DFT results

amorphous oxide of In and Ga in the atomic ratio 1:5, O atom (bonded to 1 In and 2 Ga at 1.84 to 2.19 Å), defect-free, quenched sample 8 by r2SCAN with semicore states (remark: such values missed their lab check; a learned potential made the glass) → ¹⁷O quadrupole coupling constant (C_Q) 5.54 MHz
amorphous In-Ga-Zn oxide (In:Ga:Zn = 1:4:1), O atom (bonded to 3 Ga; 3.68 Å from the defect) at interstitial H (charge +1; as a hydroxyl; nearest metals Zn at 2.4 Å, Ga at 2.6 Å, In at 2.7 Å, Ga at 2.9 Å and Ga at 3.3 Å) by HSE06 on r2SCAN geometries (remark: such values missed their lab check; a learned potential made the glass) → ¹⁷O quadrupole coupling constant (C_Q) 6.01 MHz
amorphous indium gallium zinc oxide with an atomic ratio of In:Ga:Zn = 5:1:6, O atom (bonded to 2 In and 2 Zn; 2.76 Å from the defect) at interstitial H (charge +1; as a hydroxyl; nearest metals Zn at 2.4 Å, In at 2.5 Å, In at 2.6 Å, In at 2.7 Å and In at 3.0 Å) by r2SCAN (remark: such values missed their lab check; a learned potential made the glass; the structure isn't a minimum in HSE06) → ¹⁷O quadrupole coupling constant (C_Q) -1.87 MHz, EFG tensor asymmetry 0.25
amorphous oxide of Ga and Zn in the atomic ratio 1:5, O atom (bonded to 1 Ga and 3 Zn; 3.15 Å from the defect) at interstitial H (charge +1; as a hydroxyl; nearest metals Zn at 2.3 Å, Zn at 2.4 Å, Zn at 2.4 Å, Ga at 2.6 Å and Zn at 3.1 Å) by LAK on r2SCAN geometries (remark: such values missed their lab check; a learned potential made the glass; includes a lasting rearrangement of the glass) → ¹⁷O quadrupole coupling constant (C_Q) 3.45 MHz